Simulation summary

According to DFT (r2SCAN), Cu3GeMg2 in P4_132 (slab: large) has an adsorption energy of H by r2SCAN of -0.53 eV.
At the DFT (r2SCAN) level, a (0001)-oriented Ga2GeNi3 surface in P-6m2 (slab: large) shows an adsorption energy of H by r2SCAN of -0.76 eV, an adsorption energy of Cl by r2SCAN of -1.23 eV and an adsorption energy of H less that of Cl by r2SCAN of 0.47 eV.
According to DFT (r2SCAN), a (100)-oriented CoCu4Ge surface in P2_1/m (slab: large) has an adsorption energy of H by r2SCAN of -0.44 eV, an adsorption energy of Cl by r2SCAN of -1.33 eV and an adsorption energy of H less that of Cl by r2SCAN of 0.89 eV.
According to DFT (r2SCAN), a (10-10)-oriented InPt2Tl surface in P-6m2 (slab: large) has an adsorption energy of H by r2SCAN of -0.50 eV, an adsorption energy of S by r2SCAN of -0.28 eV and an adsorption energy of H less that of S by r2SCAN of -0.22 eV.
At the DFT (r2SCAN) level, a (001)-oriented Cu4SSeTe2 surface in I-42m (slab: large) shows an adsorption energy of H by r2SCAN of -0.10 eV.
At the DFT (r2SCAN) level, a (0001)-oriented K2Nb6P3S6 surface in P-62m shows an adsorption energy of H by r2SCAN of 0.99 eV.
According to DFT (r2SCAN), a (001)-oriented Bi2Cu2Nb3 surface in I4/mmm (slab: large) has an adsorption energy of H by r2SCAN of 0.94 eV.
At the DFT (r2SCAN) level, a (31-1)-oriented Al2Ni5Zn3 surface in C2/m (slab: large) shows an adsorption energy of H by r2SCAN of -0.62 eV, an adsorption energy of CH3 by r2SCAN of 0.59 eV and an adsorption energy of H less that of CH3 by r2SCAN of -1.20 eV.
At the DFT (r2SCAN) level, a (001)-oriented AuBiHf3Os2 surface in I4/mmm (slab: large) shows an adsorption energy of H by r2SCAN of 0.23 eV.
According to DFT (r2SCAN), a (001)-oriented Ni4PbTa surface in P4/nmm has an adsorption energy of H by r2SCAN of -0.28 eV, an adsorption energy of S by r2SCAN of 0.77 eV and an adsorption energy of H less that of S by r2SCAN of -1.06 eV.
At the DFT (r2SCAN) level, the (010) surface of Fe15Cu5Al9 in Cmmm (slab: large) shows an adsorption energy of H by r2SCAN of -0.20 eV, an adsorption energy of S by r2SCAN of -2.01 eV and an adsorption energy of H less that of S by r2SCAN of 1.82 eV.
According to DFT (r2SCAN), a (001)-oriented InNi4Sn3 surface in Pmmn (slab: large) has an adsorption energy of H by r2SCAN of -0.68 eV, an adsorption energy of CO by r2SCAN of -1.80 eV and an adsorption energy of H less that of CO by r2SCAN of 1.12 eV.
At the DFT (r2SCAN) level, the (100) surface of Ni6CdSnN2 in Fm-3m (slab: large) shows an adsorption energy of H by r2SCAN of -0.37 eV.
At the DFT (r2SCAN) level, a (11-21)-oriented Mn3N surface in P6_322 shows an adsorption energy of H by r2SCAN of -0.74 eV, an adsorption energy of S by r2SCAN of -2.62 eV and an adsorption energy of H less that of S by r2SCAN of 1.88 eV.
According to DFT (r2SCAN), a (10-10)-oriented platinum monogermanide surface in P6_3/mmc (slab: large) has an adsorption energy of H by r2SCAN of -0.18 eV, an adsorption energy of CO by r2SCAN of -0.47 eV and an adsorption energy of H less that of CO by r2SCAN of 0.29 eV.
At the DFT (r2SCAN) level, the (001) surface of MoP2S in P-1 (slab: large) shows an adsorption energy of H by r2SCAN of 0.08 eV, an adsorption energy of OH by r2SCAN of 0.13 eV and an adsorption energy of H less that of OH by r2SCAN of -0.04 eV.
At the DFT (r2SCAN) level, the (114) surface of CuAu7 in I4/mmm (slab: large) shows an adsorption energy of H by r2SCAN of 0.01 eV, an adsorption energy of O by r2SCAN of 1.71 eV and an adsorption energy of H less that of O by r2SCAN of -1.70 eV.
According to DFT (r2SCAN), a (130)-oriented Cd5CuRh4 surface in P4/m (slab: large) has an adsorption energy of H by r2SCAN of -0.74 eV, an adsorption energy of CH3 by r2SCAN of 0.61 eV and an adsorption energy of H less that of CH3 by r2SCAN of -1.35 eV.
At the DFT (r2SCAN) level, Ge6Nb2Ta in C222 (slab: large) (remark: −0.40 eV on another face) shows an adsorption energy of H by r2SCAN of -0.14 eV.
At the DFT (r2SCAN) level, a (10-10)-oriented GeN2ScTi2 surface in P6_3/mmc (slab: large) shows an adsorption energy of H by r2SCAN of 0.09 eV.
According to DFT (r2SCAN), a (010)-oriented Cl6CuRu2 surface in Cm (slab: large) has an adsorption energy of H by r2SCAN of -0.43 eV, an adsorption energy of CO by r2SCAN of -2.63 eV and an adsorption energy of H less that of CO by r2SCAN of 2.20 eV.
According to DFT (r2SCAN), ordered TiGe0.5Si1.5 in C2 (remark: −0.25 eV and −0.55 eV on other faces) has an adsorption energy of H by r2SCAN of -0.22 eV.
At the DFT (r2SCAN) level, a (114)-oriented Au7Zn surface in I4/mmm (slab: large) shows an adsorption energy of H by r2SCAN of 0.14 eV, an adsorption energy of O by r2SCAN of 1.34 eV and an adsorption energy of H less that of O by r2SCAN of -1.19 eV.
According to DFT (r2SCAN), a (001)-oriented Bi8Ni4Pb4Tl surface in Pm has an adsorption energy of H by r2SCAN of 0.66 eV.